First-principles data

Crystal  Symmetry  System  Method  Remark  Result  experiment
hydroxylated monoclinic HfO2(-111), with 2.3 terminal OH, 2.3 bridging OH and 2.3 H2O per nm²  -  reaction O-H* + WF6 → O-WF5* + HF (first ligand exchange), 1.31 nm² cell  HSE06-D3(BJ)//r²SCAN+rVV10  not checked against measurements; other bonds change too  ΔE from infinitely separated reactants to infinitely separated products -1.40 eV  -
decomposition of surface-bound RuOF$_4$ to surface-bound RuOF$_3$ and F on Ru(0001) with 13.8 coadsorbed Al atoms per nm²  -  surface cell area 1.02 nm²  rev-vdW-DF2  this method missed its lab check on clean surfaces' barriers; further bonds break past the saddle  apparent activation energy relative to the gas-phase reactant -7.60 eV; transition-state energy relative to that on the clean surface, both referenced to the gas phase -3.24 eV  -
β-Ga$_2$O$_3$  -  substitutional S on the O site paired with substitutional Cl on the O site, charge +1, on the O site with 3 Ga at 1.84 to 1.94 Å, atom: Cl with 3 Ga at 2.26 to 2.47 Å and 3 O at 2.82 to 2.91 Å, part of the defect  r²SCAN ΔSCF  such values missed their lab check, which had only other elements  ΔE$_B$(Cl 2p) relative to Cl_O (q = +1) -0.09 eV; Cl 2p initial-state CLS vs. Cl_O (q = +1) -0.05 eV; final-state component of the Cl 2p CLS (vs. Cl_O with q = +1) -0.04 eV  -
In$_2$O$_3$ in non-crystalline form  -  reaction In-O + CH3OH → In-OCH3 + H-O of one molecule with one In-O bond, a single bond of length 2.23 Å selected for low TS energy, target In bound to 5 O, departing O bound to 4 In at 95°, 109° and 111° from the bond  rev-vdW-DF2 on r²SCAN+rVV10 geometries  the same calculation in r2SCAN+rVV10 missed its lab check on reaction energies; a learned potential made the glass; other bonds change too; the search is unsure in glasses with a metal; the molecule falls apart with no barrier; includes a lasting rearrangement of the glass  ΔE$_r$ with respect to the isolated gas molecule and the empty glass host (exothermic if < 0) 2.12 eV  -
amorphous multicomponent oxide with In, Ga and Zn cations in a mole ratio of 2:1:3  -  Zn atom (bonded to 4 O; 3.85 Å from the defect) at an O vacancy holding two H (charge +2; as one H on metal and a hydroxyl; the missing O was bonded to 1 Ga and 3 Zn; nearest metals Zn at 1.9 Å, Zn at 2.0 Å, Zn at 2.3 Å, Ga at 3.1 Å and Zn at 3.4 Å)  r2SCAN  not checked against measurements; a learned potential made the glass; without the cell's charged background, about 0.2 eV higher per unit of positive charge; with the core hole its sign may differ  initial-state Zn 1s core-level binding energy shift relative to the Zn average in the defect-free film 0.03 eV; initial-state Zn 1s core-level binding energy shift relative to the same atom in the defect-free structure -0.15 eV  -
BaF$_2$(111)  -  reaction Ba* + F* + Ga(NMe2)3(g) → Ba(NMe2)* + GaF(NMe2)2(g) at a top Ba atom (originally bonded to 7 F), 1.48 nm² surface cell  r²SCAN+rVV10  not checked against measurements  ΔE$_{uptake}$ of the ligand 1.49 eV  -
amorphous InGaZnO$_4$ with a low mass density of 5.24 g cm⁻³  -  In atom (bonded to 5 O; 3.94 Å from the defect) at an O vacancy with one H 2.4 Å away (charge -1; as H on metal; the missing O was bonded to 1 Ga and 2 Zn; the metals nearest to the vacant site are Zn at 1.5 Å, Ga at 1.6 Å, Zn at 1.6 Å, Zn at 3.5 Å and Ga at 3.6 Å)  r2SCAN  not checked against measurements; a learned potential made the glass; metals trap two of the electrons, and in HSE06 such forms are almost never as stable as charge +1; without the cell's charged background, about 0.2 eV higher per unit of positive charge; with the core hole its sign may differ  initial-state In 1s core-level binding energy shift relative to the In average in the defect-free film -0.07 eV; initial-state In 1s core-level binding energy shift relative to the same atom in the defect-free structure -0.11 eV  -
non-crystalline Ga-Zn oxide of metal composition Ga:Zn = 1:2  -  O atom (bonded to 1 Ga and 3 Zn; 2.96 Å from the defect) at an O vacancy (charge 0; the missing O was bonded to 1 Ga and 3 Zn; nearest metals Zn at 1.7 Å, Zn at 1.8 Å, Zn at 1.9 Å, Ga at 3.0 Å and Zn at 3.2 Å)  HSE06 on r²SCAN geometries  such values missed their lab check; a learned potential made the glass; includes a lasting rearrangement of the glass  ¹⁷O quadrupole coupling constant (C_Q) 4.52 MHz  -
a free-standing (101) film of 6 cation layers cut from tetragonal (P42/nmc) Hf0.5Zr0.5O2  -  indexed on a 3.6 × 3.6 × 5.2 Å cell, Hf and Zr in alternate planes, bare, doped with 2 In for Hf and 1 O vacancy per 45 Å² cell, dopants in the middle layers  PBEsol on r²SCAN+rVV10 geometries  not checked against measurements; the doped film is only metastable; includes a rearrangement of a face  ΔE$_{sol}$ per In, C-type In$_2$O$_3$ → m-HfO$_2$ 0.576 eV per In; magnitude of the doping-induced change in the vacuum-level step 0.29 eV  -
otherwise H-terminated Ge(110)  -  band of the Ge-H stretch of GeH bonded to three Ge (one mode per cell) beside the reacting site before the step AsH3(g) → AsH2* + H* (at two bonded surface atoms (bare Ge and bare Ge)), cell area 1.4 nm²  r²SCAN+rVV10  -  average interatomic distance in the bonds that stretch 1.550 Å; longitudinal interatomic force constant (Cartesian IFC) of the bond 14.3 eV/Å²  -
wurtzite AlN  P6$_3$mc, hexagonal  Al vacancy paired with substitutional Sc on the Al site, total spin moment of 2 μB in the -1 charge state and 1 μB in the -2 charge state  HISS  -  mass-weighted displacement ΔQ between charge states -1 and -2 1.30 amu^½ Å; maximum displacement of any atom between the q = -1 and q = -2 geometries 0.14 Å  -
an adlayer of MeCp on Ir(100)  -  1.86 nm² cell  rev-vdW-DF2  -  work function at a coverage of 0.5 per nm² 5.13 eV; Δq$_{Bader}$ per adsorbate (mean, negative for electron gain) at 0.5 nm⁻² -0.09 e; work function at a coverage of 1.1 per nm² 4.66 eV; Δq$_{Bader}$ per adsorbate (mean, negative for electron gain) at 1.1 nm⁻² -0.15 e; work function at a coverage of 1.6 per nm² 4.28 eV; Δq$_{Bader}$ per adsorbate (mean, negative for electron gain) at 1.6 nm⁻² -0.20 e  -
gaseous Ir(OOH)F5  -  -  PBE0-D3(BJ)//ωB97X-D3(BJ)  spin-contaminated; strong spin-orbit coupling is left out  energy of the quartet relative to the doublet 14.1 kJ/mol  -
an N vacancy with added H near the interface of SiO2 on the polar faces of GaN  -  5.9 Å into the GaN from interface 2, the N face, (000-1), of GaN against SiO2  r2SCAN  one site in one model; the passivant doesn't stay bonded at the defect; the same calculation in HSE06 missed its lab check  thermodynamic charge transition level ε(+2/0) referenced to the GaN valence band maximum 1.65 eV  -
Sn at the Σ17 [001] (530) STGB in Mo (bcc)  -  on Mo sites, solute coverage 3.46 atoms/nm²  r²SCAN + Landauer transport  this method missed its lab check on pure metals' clean boundaries; may not be converged  solute-induced increase in specific grain boundary resistance 0.123 fΩ m²; RA 0.984 fΩ m²; ⟨R⟩, average electron reflection probability 54.1 %; Landauer G/A 0.5503 ×10¹⁵ S/m²  -
RuTi  Pm-3m  Cl trapped at a vacancy of Ru, Cl next to 4 Ti and 1 Ru, including the vacancy's formation, Cl taken from HCl with release of H2, removed Ru referred to the pure element  RPBE on rescaled r²SCAN geometries  not checked against measurements  E$_{sol}$ (no ZPE) 4.28 eV; solution energy including r2SCAN zero-point energy 4.28 eV  -
InSb-I  -  substitutional Ag on the In site  r²SCAN+rVV10 with HSE06 band edges  an unsure finite-size correction; spin-orbit coupling matters here, and is left out; less sure for a partly filled d or f shell; may be too deep; a charge may not be stable; only probably shallow; this method missed its lab check  acceptor level (0/1-) above E$_v$ 0.12 eV; acceptor level (0/1-) below E$_c$ 0.24 eV  InSb (F-43m): defect level above the valence band = 0.056 eV (for Ag, acceptor, one of two Ag levels), defect level above the valence band = 27 meV (for Ag, acceptor, first level (singly ionized))
sublimation 1/2 Al2(hmds)2(Me)2(NH2)2(s) → AlC7H23N2Si2(g)  -  molecular crystal, P21/c symmetry, primitive-cell Z = 2, hypothetical structure with the Ga analogue as template  rev-vdW-DF2  this method missed its lab check on differences between like compounds; probably too high, as the crystal has no thermal expansion or disorder; a very soft mode may overstate the entropy and pressure  entropy change from crystal to vapour at 298 K and a pressure of 1 bar 265 J/(mol K)  -
amorphous multicomponent oxide with In, Ga and Zn cations in a mole ratio of 1:3:6  -  O atom (neighbours Ga at 1.90 Å (which has 4 O), Zn at 1.97 Å (4 O), Zn at 2.03 Å (3 O), In at 2.17 Å (5 O); 2.61 Å from the defect) at an O vacancy (charge 0; the missing O was bonded to 1 Ga and 3 Zn; nearest metals Ga at 1.6 Å, Zn at 1.7 Å, Zn at 1.8 Å, Zn at 2.7 Å and Zn at 3.0 Å)  r2SCAN  such values missed their lab check; a learned potential made the glass  ¹⁷O quadrupole coupling constant (C_Q) 2.13 MHz; asymmetry parameter of the nuclear quadrupole interaction 0.12  -
an O vacancy near the interface of orthorhombic HfO2(100) on amorphous SiO2  -  3.0 Å into the amorphous SiO2 from interface 1, at a site bonded to 2 Si  HSE06  one site in one model; shallow levels aren't counted  preferred charge state with E$_F$ at the top of the valence band of orthorhombic HfO$_2$ 2 e; stable charge state (E$_F$ at CBM of orthorhombic HfO$_2$) 0.00 e  -
zinc blende ZnS  -  substitutional Re on the Zn site  HSE06  spin-orbit coupling matters here, and is left out; less sure for a partly filled d or f shell; a charge may not be stable; the host's gap may be too narrow  triple donor level (3+/2+) above E$_v$ 0.14 eV; triple donor level (3+/2+) below E$_c$ 3.23 eV; acceptor level (0/1-) above E$_v$ 3.32 eV; acceptor level (0/1-) below E$_c$ 0.06 eV  -
the gas-phase dissociative electron attachment e⁻ + MgCp(iPr) → Mg(iPr) + Cp⁻  -  -  B2GP-PLYP-D3(BJ)//ωB97X-D3(BJ)  not checked against measurements  thermochemical threshold E$_{th}$(0 K) 1.74 eV  -
bare TiN(100)  -  I atom (bonded to Ti of the surface) of reacted SiI4 (split into I3Si (on Ti) and I (on Ti)), coverage 0.86 per nm²  r²SCAN ΔSCF on r²SCAN+rVV10 geometries  its lab check passed, but had no case like this; other products may be lower  E$_B$(I 3d5/2) (E$_F$ = 0, calibrated to one experimental line) 618.94 eV  -
amorphous Ga-Zn oxide (Ga:Zn = 2:1)  -  hydroxyl's H at interstitial H (charge +1)  HSE06 on r²SCAN geometries  such values missed their lab check, which had only other elements; a learned potential made the glass; some sites include a lasting rearrangement of the glass  avg. absolute ²H QCC (C_Q, 8 sites, attached O bonded to 1 Ga + 2 Zn) 0.249 MHz  -
wurtzite CdSe  -  substitutional Pb on the Cd site  G0W0@r²SCAN + r²SCAN+rVV10 relaxation energies  spin-orbit coupling matters here, and is left out; not converged with the cell's size; not checked against measurements  donor level (1+/0) above E$_v$ 0.77 eV  -
HF$_2$⁻-induced rupture of the Si–Si bond in the model silicon cluster SiH$_3$-SiH$_3$ in water  -  1 M etchant, 4 more waters treated explicitly, associative channel  PBE0-D3(BJ)/SMD//B3LYP-D4  this method missed its lab check  complexation free energy at 25 °C (reactant complex minus separated reactants) 27.7 kJ/mol; Gibbs energy of activation Δ‡G for TS1 measured from the isolated reactants (formation of the Si-F bond, 25 °C) 71.6 kJ/mol; free energy of intermediate 1 (adduct) at 25 °C with respect to the separated reactants 57.4 kJ/mol; free energy of intermediate 2, with the bond cleaved and a new group on the centre, relative to the isolated reactants at 25 °C 90.6 kJ/mol; ΔG(TS3, 2 H transfers) vs. separated reactants at 25 °C 97.9 kJ/mol; product-complex free energy at 25 °C, referenced to the free reactants -50.4 kJ/mol  -
Au(100) + 23.8 H/nm² (adsorbed on the bare surface)  -  1.34 nm² surface cell  r²SCAN+rVV10  a rebuilt layer, which a real surface needn't reach; from a provisional projection  mean ICOHP per H–Au bond, added H with 2 Au neighbours -2.08 eV; average covalent bond order ICOBI between H and Au for newly added H bonded to 2 Au 0.27  -
an S vacancy with added H near the interface of amorphous HfO2 on monolayer MoS2  -  1.5 Å into the monolayer MoS2 from interface 1  HSE06+D3(BJ)  one site in one model; the passivant doesn't stay bonded at the defect; its depth differs with its charge; not checked against measurements  energy released on binding a free H atom, with the defect in charge state +1 both before and after 4.75 eV; E$_b$ relative to an isolated H atom (positive if bound), E$_F$ at the valence-band maximum of monolayer MoS$_2$ 4.75 eV; binding energy relative to a free H atom, positive if bound, Fermi level at the gap center of 1L MoS$_2$ 3.89 eV; energy released on binding a free H atom, Fermi level at the conduction band minimum of monolayer MoS$_2$ 3.22 eV  -
near-interface interstitial O atom in the Al$_2$O$_3$-on-GaN(0001) stack  -  0.1 Å into the amorphous Al2O3 from interface 2, the N face, (000-1), of GaN against Al2O3, bonded to 3 Al at charge 0, bonded to 3 Al at charge -2  HISS  one site in one model; includes a wider rearrangement of the stack; the defect moves or rebonds away from this site; not converged with the cell's size; its depth differs with its charge; the same calculation in HSE06 missed its lab check  effective electron correlation energy, U_eff, of the defect in charge state -1 -1.19 eV  -
reaction Ru(chd)* → Ru(cyclo[CH2CHCHCHCHCH])* + H* on Al/Ru-terminated RuAl(110)  -  chd: 1,3-cyclohexadiene  rev-vdW-DF2  the barrier may be too low, as DFT didn't follow the whole path  transition-state C–H bond length for the bond being broken 1.48 Å; modulus of the imaginary harmonic frequency of the transition structure on a rigid slab 799 1/cm; Bader charge on the adsorbate in the transition state (net) -0.10 e; ZPE difference between transition state and initial state -0.13 eV  -
AlN, layered hexagonal, buckling suppressed by constraint, cation-site dopants Zn (8.33%) and Hf (8.33%)  -  in-plane lattice fixed to that of wurtzite (0001) at +2% biaxial strain, one Al$_{40}$Zn$_4$Hf$_4$N$_{48}$ special quasirandom structure  PBEsol  not checked against measurements  energy referenced to the wurtzite film 197.1 meV per formula unit  -
ζ-Nb$_2$O$_5$  -  substitutional Re on the Nb site  r2SCAN  this charge state isn't settled  nearest-neighbour Re–O distance, charge state +2 1.73 Å; distance of the Re atom from the lattice site, charge +2 0.10 Å; nearest-neighbour Re–O distance, charge state 0 1.80 Å; distance of the Re atom from the lattice site, charge 0 0.13 Å; nearest-neighbour Re–O distance, charge state -1 1.90 Å; distance of the Re atom from the lattice site, charge -1 0.16 Å  -